Computed values

Compound	System	Theory	Remark	Result
alpha-cristobalite SiO2 (101) surface carrying 4.9 × 10¹⁴ single silanols/cm²	band of the O-H stretch of OH bonded to Si (one mode per cell) at the reacting site before the step O-SiMe3* + GaMe3 → O-GaMe2* + SiMe4 (earlier: SiMe3(NMe2) binds at O-H and loses NMe2 as HNMe2), 1.6 nm² per periodic cell	rev-vdW-DF2	such values missed their lab check in r2SCAN+rVV10	harmonic vibrational frequency 3653 cm⁻¹
adsorbate-free α-Al2O3(0001)	band of the antisymmetric Si-C stretch of CH3 bonded to Si (mixed with the rock of CH3 bonded to Si; 2 modes per cell) at the reacting site after the step SiMe3(NMe2) → SiMe3* + NMe2*, 1.4 nm² per periodic cell	rev-vdW-DF2	such values missed their lab check in r2SCAN+rVV10; other bonds also changed, which the equation doesn't show; the product may have lower forms	harmonic vibrational frequency (intensity-weighted average) 666 cm⁻¹
Si(001)-2×1 surface without adsorbates	band of the bend of SiH bonded to C and two Si (mixed with the C-Si stretch of SiH bonded to C and two Cl; skeletal bend at C bonded to four Si; the higher in wavenumber of 2 such; one mode per cell) at the reacting site after the step SiH2Cl2(g) → SiHCl2* + H* (at the two atoms of one dimer (bare Si and bare C)), 2.4 nm² per periodic cell	rev-vdW-DF2	the product may have lower forms	harmonic vibrational frequency 714 cm⁻¹
β-Si3N4(0001) with 6.0 OH and 6.0 NH per nm²	band of the bend of OH bonded to Si (3 modes per cell) at the reacting site before the step O-H* + HfCl4 → O-HfCl3* + HCl, 1.5 nm² cell	rev-vdW-DF2	such values missed their lab check in r2SCAN+rVV10	harmonic vibrational frequency (intensity-weighted average) 984 cm⁻¹